Calculations on the (110) face of monoclinic La2Fe2P2N [C2/m, no. 12] (thickness t = 3.5 Å) with PBEsol yield a specific surface energy of 1.43 J m⁻². Calculations on a neutral vacancy on the Al sublattice (site 1 of 2) in orthorhombic In3Ga3Al2P8 [Pmm2, no. 25] (64-atom supercell, elemental reference states) with r2SCAN+D3(BJ) yield a ΔEf of 5.49 eV. With PBEsol, we obtain for a Cu substitutional on Ni in cubic Co5NiS8 [F-43m, no. 216] (1 out of 4) a substitutional energy of 0.42 eV. With r2SCAN, we obtain for the (100) face of tetragonal In4GaNAs4 [I-4, no. 82] (thickness t = 4.5 Å) an E_vac − E_VBM of 4.86 eV. Calculations on a Se substitutional on Cl in rhombohedral RbNbCl6 [R-3m, no. 166] (1 out of 24) with PBEsol yield an a of 9.599 Å, a c of 8.634 Å, a ⟨dNN⟩ at the dopant site of 2.428 Å and a ΔV_atom/V_atom of 0.148 %. Calculations on a (110)-oriented film of Au8Sb (about 13 Å thick, with silver in place of the outermost gold) with HSE06 yield an average DOS within approximately ±0.2 eV of the Fermi level of 0.277 states/eV per atom. Calculations on tetragonal AgTeCl2F4 [I4/mmm, no. 139] with PBEsol yield a V/N of 22.8 Å³ per atom. With PBEsol, we obtain for a neutral vacancy on the Ca sublattice in tetragonal CaPtPdAl2 [P4/nmm, no. 129] (40-atom host supercell) an average DOS within approximately ±0.4 eV of the Fermi level of 0.477 states/eV per atom. With HSE06, we obtain for a (001)-oriented film of Sc2ZrN3 (~10 Å thick ({110} of the parent cubic lattice)) a calculated VBM–CBM gap of 0.00 eV. With BEEF-vdW, we obtain for monoclinic CoNiCu2 [C2/m, no. 12] (remark: doubtful: it includes the strain energy of another functional's geometry) a ΔEf of 0.14 eV/atom. With LDA, we obtain for rhombohedral CoPtGe4 [R-3m, no. 166] an average DOS within approximately ±0.2 eV of the Fermi level of 0.286 states/eV per atom. With HISS, we obtain for the (100) surface of CdZnSSe [Pmn21] (8.1 Å film) an E_vac − E_VBM of 6.92 eV. With r2SCAN, we obtain for a neutral vacancy on the As sublattice (next to 4 Al) in orthorhombic InAl3P2As2 [Amm2, no. 38] (32-atom host supercell) a total magnetic moment per cell of 0.999 Bohr magnetons and a maximum spin magnetic moment on a single atom of 0.077 Bohr magnetons. Calculations on monoclinic Sn2TiTe5Se [Cm, no. 8] with LDA (remark: doubtful: it includes the strain energy of another functional's geometry) yield an E_mix (ref. Sn2TiSe6 and Sn2TiTe6, both P-31m) of -2.965 meV per atom. With LDA, we obtain for Sn substituting for Al (next to 4 P) in Ga3Al2P4Sb [Cm] (1 in 6) (remark: doubtful: it includes the strain energy of another functional's geometry) a substitutional energy of 1.95 eV. Calculations on NbPtS4 [P-3m1] with OFR2 yield an average DOS within approximately ±0.4 eV of the Fermi level of 0.315 states/eV per atom.